With ωB97M-V/SMD//B3LYP-D4, we obtain for the aqueous cleavage of the Si-Si bond of SiH2(OH)-SiH3 (a cluster model of silicon) by F⁻ (3 further explicit waters, etchant at 1 mol/L, associative path) (remark: this method missed its lab check) a ΔE_elec of the reactant complex vs. separated reactants of -42.8 kJ/mol, an electronic energy of the first saddle point (Si–F bond formation) measured from the separated reactants of -23.0 kJ/mol, a ΔE_elec of the first intermediate (adduct) vs. separated reactants of -42.0 kJ/mol, an electronic energy of TS2 (Si–Si bond cleavage) relative to separated reactants of -12.6 kJ/mol, an electronic energy change from the isolated reactants to the second intermediate (bond cleaved, center bearing a new group) of -14.7 kJ/mol and an electronic energy ΔE of the third TS (transfer of H) measured from the isolated reactants of -8.0 kJ/mol.